Simulation summary

| formula | system | functional | remark | result |
|---|---|---|---|---|
| amorphous InGaZnO_x (In/Ga/Zn molar ratio 5/1/6) | In atom (with a share of the trapped electrons; neighbours O at 2.07, 2.11 and 2.14 Å; H at 2.40 Å; nearest metal In at 2.79 Å; 2.09 Å from the defect) at an O vacancy holding one H (charge -1; as H on metal; the missing O was bonded to 2 In and 2 Zn; nearest metals Zn at 2.0 Å, Zn at 2.1 Å, In at 2.1 Å, In at 2.3 Å and In at 3.7 Å) | r2SCAN meta-GGA | such values missed their lab check, which had only other elements; a learned potential made the glass; metals trap two of the electrons, and in HSE06 such forms are almost never as stable as charge +1; includes a lasting rearrangement of the glass | quadrupole coupling C_Q of ¹¹⁵In -275 MHz; field-gradient asymmetry η 0.20 |
| non-crystalline In-Zn oxide of metal composition In:Zn = 1:1 | In atom (with a share of the trapped electrons; neighbours O at 2.04, 2.42 and 2.43 Å; H at 2.35 Å; nearest metal In at 2.82 Å; 2.22 Å from the defect) at an O vacancy holding one H (charge -1; as H on metal; the missing O was bonded to 1 In and 3 Zn; nearest metals Zn at 1.8 Å, Zn at 2.1 Å, In at 2.2 Å, Zn at 2.4 Å and Zn at 3.3 Å) | r2SCAN meta-GGA | such values missed their lab check, which had only other elements; a learned potential made the glass; it may ionize in a larger cell; metals trap two of the electrons, and in HSE06 such forms are almost never as stable as charge +1 | quadrupole coupling C_Q of ¹¹⁵In -520 MHz; field-gradient asymmetry η 0.46 |
| amorphous In-Ga-Zn oxide (In:Ga:Zn = 4:2:3) | In atom (bonded to 6 O at 2.12 to 2.22 Å), defect-free, quenched sample 6 | LAK on r²SCAN geometries | such values missed their lab check, which had only other elements; a learned potential made the glass | quadrupole coupling C_Q of ¹¹⁵In 109 MHz |
| amorphous InGaZnO4 of low density (5.24 g/cm³) | In atom (with a share of the trapped electrons; neighbours O at 2.19, 2.22, 2.25 and 2.42 Å; nearest metal In at 2.93 Å; 1.65 Å from the defect) at an O vacancy (charge 0; the missing O was bonded to 2 In and 1 Zn; nearest metals In at 1.6 Å, In at 1.7 Å, Zn at 2.2 Å, Ga at 3.2 Å and Zn at 3.3 Å) | LAK on r²SCAN geometries | such values missed their lab check, which had only other elements; a learned potential made the glass | quadrupole coupling C_Q of ¹¹⁵In 319 MHz; field-gradient asymmetry η 0.87 |
| amorphous In-Ga oxide (In:Ga = 1:1) | In atom (bonded to 5 O and 1 H; to 6 O without the defect; 2.02 Å from the defect) at an O vacancy holding two H (charge 0; as two H on metals; the missing O was bonded to 1 In and 2 Ga; nearest metals Ga at 1.9 Å, Ga at 2.0 Å, In at 2.2 Å, In at 3.5 Å and Ga at 3.7 Å) | HSE06 on r²SCAN geometries | such values missed their lab check, which had only other elements; a learned potential made the glass | quadrupole coupling C_Q of ¹¹⁵In 223 MHz |
| amorphous In-Ga-Zn oxide (In:Ga:Zn = 2:1:1) | In atom (bonded to 6 O; to 5 O without the defect; 2.99 Å from the defect) at interstitial H (charge -1; as H on metal; nearest metals Ga at 1.8 Å, In at 2.1 Å, Zn at 2.6 Å, Zn at 2.7 Å and In at 3.0 Å) | r2SCAN meta-GGA | such values missed their lab check, which had only other elements; a learned potential made the glass; usually not the lowest form at this charge | quadrupole coupling C_Q of ¹¹⁵In 242 MHz; field-gradient asymmetry η 0.15 |
| amorphous InGaZnO_x (In/Ga/Zn molar ratio 4/1/1) | In atom (bonded to 4 O; 3.51 Å from the defect) at an O vacancy (charge 0; the missing O was bonded to 4 In; nearest metals In at 1.7 Å, In at 1.9 Å, In at 2.4 Å, In at 2.7 Å and In at 3.5 Å) | HSE06 on r²SCAN geometries | such values missed their lab check, which had only other elements; a learned potential made the glass | quadrupole coupling C_Q of ¹¹⁵In -169 MHz |
| amorphous In-Ga-Zn oxide (In:Ga:Zn = 10:1:1) | In atom (bonded to 6 O; 3.42 Å from the defect) at an O vacancy holding two H (charge 0; as two H on metals; the missing O was bonded to 4 In; nearest metals In at 2.1 Å, In at 2.2 Å, In at 2.3 Å, In at 2.3 Å and In at 3.4 Å) | r2SCAN meta-GGA | such values missed their lab check, which had only other elements; a learned potential made the glass | quadrupole coupling C_Q of ¹¹⁵In 122 MHz; field-gradient asymmetry η 0.43 |
| amorphous In-Ga-Zn oxide (In:Ga:Zn = 5:1:3) | In atom (bonded to 5 O; 2.07 Å from the defect) at an O vacancy holding one H (charge +1; as H on metal; the missing O was bonded to 3 In and 1 Zn; nearest metals Zn at 1.6 Å, In at 2.1 Å, In at 2.6 Å, Zn at 3.0 Å and In at 3.0 Å) | r2SCAN meta-GGA | such values missed their lab check, which had only other elements; a learned potential made the glass; the sign means little, as η is near 1 | quadrupole coupling C_Q of ¹¹⁵In 183 MHz; field-gradient asymmetry η 0.98 |
| amorphous In-Zn oxide (In:Zn = 5:1) | In atom (bonded to 6 O; to 5 O without the defect; 3.64 Å from the defect) at an O vacancy (charge +2; the missing O was bonded to 3 In and 1 Zn; nearest metals Zn at 2.5 Å, In at 2.6 Å, In at 2.7 Å, In at 2.7 Å and In at 3.0 Å) | LAK on r²SCAN geometries | such values missed their lab check, which had only other elements; a learned potential made the glass | quadrupole coupling C_Q of ¹¹⁵In 142 MHz |
| non-crystalline In-Ga oxide of metal composition In:Ga = 3:1 | In atom (with a share of the trapped electrons; neighbours O at 2.15, 2.21, 2.32, 2.44 and 2.62 Å; nearest metal Ga at 2.66 Å; 1.79 Å from the defect) at an O vacancy (charge 0; the missing O was bonded to 3 In and 1 Ga; nearest metals Ga at 1.5 Å, In at 1.8 Å, In at 2.4 Å, In at 3.3 Å and Ga at 3.3 Å) | r2SCAN meta-GGA | such values missed their lab check, which had only other elements; a learned potential made the glass; the sign means little, as η is near 1 | quadrupole coupling C_Q of ¹¹⁵In 245 MHz; field-gradient asymmetry η 0.99 |
| amorphous InGaZnO_x (In/Ga/Zn molar ratio 3/1/1) | In atom (bonded to 6 O; 3.65 Å from the defect) at an O vacancy (charge 0; the missing O was bonded to 2 In, 1 Ga and 1 Zn; nearest metals In at 1.4 Å, Ga at 1.7 Å, Zn at 2.5 Å, In at 2.5 Å and In at 3.7 Å) | HSE06 on r²SCAN geometries | such values missed their lab check, which had only other elements; a learned potential made the glass | quadrupole coupling C_Q of ¹¹⁵In 108 MHz |
| amorphous InGaZnO_x (In/Ga/Zn molar ratio 3/2/1) | In atom (bonded to 6 O; 3.99 Å from the defect) at an O vacancy holding two H (charge 0; as two H on metals; the missing O was bonded to 2 In and 1 Zn; nearest metals In at 2.0 Å, Zn at 2.3 Å, In at 2.4 Å, Ga at 2.8 Å and Ga at 3.4 Å) | LAK on r²SCAN geometries | such values missed their lab check, which had only other elements; a learned potential made the glass | quadrupole coupling C_Q of ¹¹⁵In 271 MHz |
| amorphous InGaZnO_x (In/Ga/Zn molar ratio 3/1/2) | In atom (bonded to 6 O at 2.12 to 2.26 Å), non-defective cell, melt-quench realization 2 | LAK on r²SCAN geometries | such values missed their lab check, which had only other elements; a learned potential made the glass | quadrupole coupling C_Q of ¹¹⁵In 114 MHz |
| a-In2O3 | In atom (bonded to 5 O; 3.94 Å from the defect) at interstitial H (charge -1; as a hydroxyl; nearest metals In at 2.5 Å, In at 2.5 Å, In at 2.6 Å, In at 2.8 Å and In at 2.8 Å) | HSE06 on r²SCAN geometries | such values missed their lab check, which had only other elements; a learned potential made the glass; it may ionize in a larger cell; metals trap two of the electrons, and in HSE06 such forms are almost never as stable as charge +1; includes a lasting rearrangement of the glass | quadrupole coupling C_Q of ¹¹⁵In -146 MHz |